Mn1 O6 Sn2 (P42/mnm, #136) by r²SCAN+U → phonon cut-off frequency ν_max 771 1/cm, mean vibrational frequency 400 1/cm, Debye temperature from the first moment of the phonon density of states 768 K, widest phononic band gap 70 1/cm, zero-point energy 74.5 meV atom⁻¹, cv at 298 K 0.419 J/(g K)
As1 Ge1 Se1 (Pnna, #52) by r²SCAN+rVV10 → phonon cut-off frequency ν_max 323 1/cm, mean vibrational frequency 168 1/cm, Debye temperature from the first moment of the phonon density of states 321 K, widest phononic band gap 30 1/cm, zero-point energy 31.2 meV atom⁻¹, cv at 298 K 0.309 J/(g K)
Ge1 O6 Sc1 Ta1 (P42nm, #102) by r²SCAN → phonon cut-off frequency ν_max 844 1/cm, mean vibrational frequency 394 1/cm, Debye temperature from the first moment of the phonon density of states 756 K, widest phononic band gap 11 1/cm, zero-point energy 73.3 meV atom⁻¹, cv at 298 K 0.416 J/(g K)
Al10 Ge2 O19 (Cmc21, #36) by r²SCAN → phonon cut-off frequency ν_max 1045 1/cm, highest longitudinal-optic mode frequency at the Brillouin zone centre 1045 1/cm, mean vibrational frequency 484 1/cm, Debye temperature from the first moment of the phonon density of states 928 K, widest phononic band gap 46 1/cm, zero-point energy 90.0 meV atom⁻¹
Ca6ON2F3 (C2/m) by r²SCAN (remark: has imaginary modes; may be too low, without LO-TO splitting) → phonon cut-off frequency ν_max 531 1/cm
Ca1 Ga2 S2 Se2 (Cccm, #66) by r²SCAN → phonon cut-off frequency ν_max 381 1/cm, mean vibrational frequency 180 1/cm, Debye temperature from the first moment of the phonon density of states 346 K, widest phononic band gap 0 1/cm, zero-point energy 33.5 meV atom⁻¹, cv at 298 K 0.403 J/(g K)
dysprosium chloride (Cmcm, #63) by r²SCAN+rVV10 → phonon cut-off frequency ν_max 288 1/cm, mean vibrational frequency 172 1/cm, Debye temperature from the first moment of the phonon density of states 329 K, widest phononic band gap 0 1/cm, zero-point energy 31.9 meV atom⁻¹, cv at 298 K 0.348 J/(g K)
SrCuSeF (P4/nmm) by r²SCAN → phonon cut-off frequency ν_max 381 1/cm, highest longitudinal-optic mode frequency at the Brillouin zone centre 381 1/cm, mean vibrational frequency 153 1/cm, Debye temperature from the first moment of the phonon density of states 294 K, widest phononic band gap 14 1/cm, zero-point energy 28.5 meV atom⁻¹
Bi1 O3 Y3 (C2/m, #12) by r²SCAN → phonon cut-off frequency ν_max 578 1/cm, highest longitudinal-optic mode frequency at the Brillouin zone centre 576 1/cm, mean vibrational frequency 242 1/cm, Debye temperature from the first moment of the phonon density of states 464 K, widest phononic band gap 0 1/cm, zero-point energy 45.0 meV atom⁻¹
CaHfSe3 (P63/mmc) by r²SCAN+rVV10 (remark: has imaginary modes; may be too low, without LO-TO splitting) → phonon cut-off frequency ν_max 257 1/cm
SrZnBi2 (I4/mmm) by r²SCAN+rVV10 (remark: has imaginary modes; may be too low, without LO-TO splitting) → phonon cut-off frequency ν_max 166 1/cm
Nb4 O6 Sr1 (P4/mmm, #123) by r²SCAN (remark: may be too low, without LO-TO splitting) → phonon cut-off frequency ν_max 748 1/cm
La3 N1 S3 (Pnma, #62) by r²SCAN → phonon cut-off frequency ν_max 513 1/cm, highest longitudinal-optic mode frequency at the Brillouin zone centre 513 1/cm, mean vibrational frequency 194 1/cm, Debye temperature from the first moment of the phonon density of states 372 K, widest phononic band gap 44 1/cm, zero-point energy 36.1 meV atom⁻¹
lithium ozonide (Imm2, #44) by r²SCAN → phonon cut-off frequency ν_max 1116 1/cm, highest longitudinal-optic mode frequency at the Brillouin zone centre 1116 1/cm, mean vibrational frequency 394 1/cm, Debye temperature from the first moment of the phonon density of states 757 K, widest phononic band gap 257 1/cm, zero-point energy 73.4 meV atom⁻¹
Al1 O6 Sc2 V1 (R3, #146) by r²SCAN+U → phonon cut-off frequency ν_max 739 1/cm, highest longitudinal-optic mode frequency at the Brillouin zone centre 739 1/cm, mean vibrational frequency 395 1/cm, Debye temperature from the first moment of the phonon density of states 758 K, widest phononic band gap 16 1/cm, zero-point energy 73.5 meV atom⁻¹
manganese iron cyclotetraphosphate (C2/c, #15) by r²SCAN+U → phonon cut-off frequency ν_max 1364 1/cm, highest longitudinal-optic mode frequency at the Brillouin zone centre 1351 1/cm, mean vibrational frequency 515 1/cm, Debye temperature from the first moment of the phonon density of states 988 K, widest phononic band gap 105 1/cm, zero-point energy 95.8 meV atom⁻¹